Calculated properties

Sc5HfN6 (C2/m) by PBEsol → near-Fermi-level density of states (DOS, window half-width ≈ 0.4 eV) 0.123 states/eV per atom